Simulation summary

formula & symmetry & system & theory & remark & result \\
\hline
orthorhombic (Pca2_1) Hf$_{0.5}$Zr$_{0.5}$O$_2$(001) ferroelectric capacitor with W(110) electrodes at zero bias & - & 8 cation planes thick, ordered alloy, bcc W strained to fit the film, abrupt single-domain model, polarization counted from cubic fluorite, with 1 O added for each outermost cation at its top interface, polarized toward the top interface & LDA on r2SCAN+rVV10 geometries & not checked against measurements & top-interface CBO shift from the stoichiometric-interface value -0.52 eV \\
the gas-phase protolysis Al(OH)2F + H2O → Al(OH)3 + HF & - & - & collision-limit rate theory on r2SCAN-D4//ωB97X-D3(BJ) & the same calculation in ωB97M-V missed its lab check on rates; no saddle was found, and the real rate may be far lower & upper-bound log₁₀[k$_∞$(100 °C)/(cm³ molec⁻¹ s⁻¹)] -16.7; upper-bound log₁₀[k$_∞$(200 °C)/(cm³ molec⁻¹ s⁻¹)] -15.2; upper-bound log₁₀[k$_∞$(300 °C)/(cm³ molec⁻¹ s⁻¹)] -14.2; upper-bound log₁₀[k$_∞$(400 °C)/(cm³ molec⁻¹ s⁻¹)] -13.5 \\
a-In-Zn-O (cation ratio In:Zn = 2:1) & - & Zn atom (bonded to 4 O at 1.94 to 2.06 Å), defect-free, quenched sample 8 & r²SCAN & such values missed their lab check; a learned potential made the glass; the sign means little, as η is near 1 & C_Q(⁶⁷Zn) 16.2 MHz; asymmetry parameter η of the electric field gradient tensor 0.91 \\
amorphous SiO2 with 4.1 OH per nm² & - & band of the Si-O stretch of OH bonded to Si (mixed with the motion of the slab's own bonds; Si-O stretch of O bonded to Mo and Si; the higher in wavenumber of 2 such; 4 modes per cell) at the reacting site after the step O-H* + O-MoOCl3* → (O)2MoOCl2* + HCl (earlier: MoOCl4 binds at O-H and loses Cl as HCl), 1.5 nm² cell & rev-vdW-DF2 & such values missed their lab check in r2SCAN+rVV10; one small patch, and a learned potential made the glass; the product may have lower forms & harmonic band position averaged over modes with intensities as weights 973 cm⁻¹ \\
a-In-Ga-O (cation ratio In:Ga = 2:1) & - & O atom (bonded to 3 In and 1 Ga; 3.64 Å from the defect) at an O vacancy (charge +2; the missing O was bonded to 4 In; nearest metals In at 2.2 Å, In at 2.3 Å, In at 2.3 Å, In at 2.5 Å and In at 3.6 Å) & r²SCAN & such values missed their lab check; a learned potential made the glass & ¹⁷O NMR quadrupolar coupling parameter C_Q 1.73 MHz; asymmetry parameter η of the electric field gradient tensor 0.88 \\
non-crystalline HfO$_2$ layer over a non-crystalline InGaZn$_4$O$_7$ underlayer & - & In atom (bonded to 5 O at 2.11 to 2.20 Å; 5.0 Å from the defect's centre; 2.9 Å into the amorphous InGaZn4O7 from the interface) at an O vacancy with added 2 H (charge +4; 2.0 Å into the amorphous InGaZn4O7 from the interface) in a stack & HSE06 & one small model of the interface; includes a wider rearrangement of the stack; the passivant doesn't stay bonded at the defect & IAO-derived net atomic charge q(In) in the ground state 1.10 e \\
InGaZnO$_4$ in the amorphous state & - & O atom (bonded to 1 In, 1 Ga and 1 Zn; 3.62 Å from the defect) at an O vacancy with one H 4.0 Å away (charge -1; as H on metal; the missing O was bonded to 1 In, 1 Ga and 1 Zn; the metals nearest to the vacant site are Ga at 1.4 Å, In at 1.7 Å, Zn at 2.2 Å, Zn at 3.3 Å and In at 3.5 Å) & r²SCAN & not checked against measurements; a learned potential made the glass; metals trap two of the electrons, and in HSE06 such forms are almost never as stable as charge +1; without the cell's charged background, about 0.2 eV higher per unit of positive charge; with the core hole its sign may differ & initial-state O 1s core-level binding energy shift relative to the O average in the defect-free film -0.61 eV; defect-induced initial-state shift in the O 1s binding energy of the same atom 0.05 eV \\
S on O's site near the interface of amorphous HfO2 on monolayer WS2 & - & 3.0 Å into the amorphous HfO2 from interface 1, at a site bonded to 3 Hf & r2SCAN+rVV10 & one site in one model; a metastable level in HSE06; includes a wider rearrangement of the stack; not converged with the cell's size; the same calculation in HSE06 missed its lab check & E(+4/+3) − E$_v$, 1L-WS$_2$ 1.40 eV; E(+2/+1) − E$_v$, 1L-WS$_2$ 1.49 eV \\
zinc-blende ZnS & F-43m & Zr on Zn's site & G₀W₀@r2SCAN + r2SCAN relaxation energies & less sure for a partly filled d or f shell; the host's gap may be too narrow; not converged with the cell's size; not checked against measurements & double donor level (2+/+) above E$_v$ 2.08 eV \\
amorphous In-Zn oxide (In:Zn = 1:5) & - & O atom (bonded to 4 Zn; 2.79 Å from the defect) at interstitial H (charge -1; as H on metal; nearest metals Zn at 1.6 Å, Zn at 1.9 Å, Zn at 2.1 Å, Zn at 3.0 Å and Zn at 3.1 Å) & r²SCAN & not checked against measurements; a learned potential made the glass; usually not the lowest form at this charge; without the cell's charged background, about 0.2 eV higher per unit of positive charge; with the core hole its sign may differ & initial-state O 1s core-level binding energy shift relative to the O average in the defect-free film 0.09 eV; defect-induced initial-state shift in the O 1s binding energy of the same atom -0.25 eV \\
a-In-Zn-O (cation ratio In:Zn = 1:3) & - & random O atom, defect-free & r2SCAN with a full core hole & such values missed their lab check; a learned potential made the glass & mean of 56 site-resolved O K-edge NEXAFS onsets (threshold of 0.25 Mb, spectra broadened by 1 eV and calibrated to the experimental peak of ZnO) 531.87 eV; minimum O K-edge absorption onset over 56 sites (cross-section threshold 0.25 Mb, 1 eV broadening, calibrated to the measured ZnO peak) 530.85 eV; O K-edge XANES onset energy (maximum across 56 sites, 0.25 Mb cross-section criterion, 1 eV broadening, energy scale aligned with the measured ZnO peak) 532.69 eV; spread (1 s.d.) of the X-ray absorption onset at the oxygen K edge among 56 sites 0.33 eV; onset energy of oxygen K-shell absorption (0.25 Mb crossing, 1 eV spectral broadening, calibrated with the measured ZnO peak, average of the 13 atoms with bonds to 2 In and 2 Zn) 531.75 eV; onset energy of oxygen K-shell absorption (0.25 Mb crossing, 1 eV spectral broadening, calibrated with the measured ZnO peak, average of the 4 atoms with bonds to 3 In and 1 Zn) 531.69 eV \\
GaN & - & Al$_\text{Ga}$–Mn$_\text{Ga}$ center, charge +1, spin 3/2, about C1 symmetry, nucleus: Al with 4 N at 1.88 to 1.90 Å, part of the defect, 3.21 Å from the atom with the most spin & r2SCAN on HSE06 geometries & - & integrated spin magnetization in the atom's Voronoi volume 0.014 electrons \\